First-principles data

1. HfZrSe2Te2 (P3m1), neutral Hf vacancy (next to 6 Te), 48-atom cell: HISS (remark: doubtful: the cell, or its vacuum, may be too small for this result) density of states within about 0.4 eV of the Fermi level 0.141 states/eV per atom
2. Fe2CoPd9 (P4/mmm), Pt substituting for Pd (site 1 of 4), 1 in 36: DFT (r2SCAN) density of states within about 0.4 eV of the Fermi level 0.773 states/eV per atom, spin polarisation near the Fermi level -45.36 %, net spin moment of the cell 48 μB, largest spin moment on one atom 3.575 μB
3. cubic Fe11Si5 (Pm-3m): mBEEF density of states within about 0.4 eV of the Fermi level 0.572 states/eV per atom, spin polarisation near the Fermi level 57.40 %, largest spin moment on one atom 2.852 μB
4. cubic Mg2RhAu (Fm-3m), Cu substitutional on Rh, 1 in 8: hybrid DFT (HSE06) density of states within about 0.4 eV of the Fermi level 0.337 states/eV per atom
5. InSbSe4 (P2/m), S substituting for Se (next to 2 In, 1 Sb and 1 Se), 1 in 16: rVV10 density of states within about 0.4 eV of the Fermi level 0.586 states/eV per atom
6. orthorhombic LaRhAgGa2 (Cmme), Cu substitutional on Ag, 1 in 6: hybrid DFT (HSE06) density of states within about 0.4 eV of the Fermi level 0.422 states/eV per atom
7. Ru6CoAg (P4/mmm), Zn substituting for Ag, 1 in 4: r²SCAN+SOC density of states within about 0.4 eV of the Fermi level 1.234 states/eV per atom
8. Y3C (Immm), Zr substituting for Y (site 1 of 2), 1 in 27: optB88-vdW density of states within about 0.4 eV of the Fermi level 1.132 states/eV per atom
9. rhombohedral RhPt3Al4 (R3): HISS density of states within about 0.4 eV of the Fermi level 0.349 states/eV per atom
10. monoclinic Y2Rh2In (C2/m): DFT (r2SCAN) density of states within about 0.4 eV of the Fermi level 0.604 states/eV per atom
11. triclinic Ni5Sb2 (P-1), Mn substitutional on Ni (site 3 of 4), 1 in 20: r²SCAN+rVV10 density of states within about 0.4 eV of the Fermi level 0.701 states/eV per atom, spin polarisation near the Fermi level -4.66 %, net spin moment of the cell 4.618 μB, largest spin moment on one atom 3.812 μB
12. orthorhombic Au6Ag5Cu (Immm), neutral Au vacancy (next to 6 Ag, 4 Au and 2 Cu), 36-atom cell: DFT (PBEsol) density of states within about 0.4 eV of the Fermi level 0.271 states/eV per atom
13. tetragonal Ca4MgAg (P4/mmm), Li substitutional on Ag, 1 in 4: DFT-LDA density of states within about 0.4 eV of the Fermi level 0.954 states/eV per atom
14. bcc chromium metal, substitutional Y, 1 in 32: DFT (r2SCAN) density of states within about 0.4 eV of the Fermi level 0.670 states/eV per atom
15. Au6Ag (P4/mmm): HSE12s density of states within about 0.4 eV of the Fermi level 0.204 states/eV per atom
16. tetragonal RuRh4Al5 (P4/mmm): SOGGA11 density of states within about 0.4 eV of the Fermi level 0.266 states/eV per atom
17. orthorhombic Ge2Si5C (Amm2): DFT (r2SCAN) density of states within about 0.4 eV of the Fermi level 0.072 states/eV per atom
18. tetragonal trinickel silicide (I4/mmm): r²SCAN+rVV10 density of states within about 0.4 eV of the Fermi level 0.919 states/eV per atom
19. orthorhombic ZrTiTa2N4 (Pmm2), Mo substitutional on Ti, 1 in 4: BEEF-vdW density of states within about 0.4 eV of the Fermi level 0.351 states/eV per atom
20. rhombohedral ZrWTi3C5 (R3m), neutral W-on-Zr antisite defect, 40-atom cell: optB86b-vdW density of states within about 0.4 eV of the Fermi level 0.309 states/eV per atom
21. trigonal Ni3Au2CuSn6 (P-31m): BEEF-vdW density of states within about 0.4 eV of the Fermi level 0.431 states/eV per atom
22. rhombohedral SrSc2FeO6 (R-3): hybrid DFT (HSE06) density of states within about 0.4 eV of the Fermi level 0.270 states/eV per atom, spin polarisation near the Fermi level 100 %, largest spin moment on one atom 3.729 μB
23. hexagonal Y5Ge3 (P6_3/mcm), Ga substitutional on Ge, 1 in 12: vdW-DF-cx density of states within about 0.4 eV of the Fermi level 0.646 states/eV per atom
24. tetragonal LaPdIn4Ga2 (P4/mmm), neutral C in an interstitial position, 32-atom cell: BEEF-vdW density of states within about 0.4 eV of the Fermi level 0.357 states/eV per atom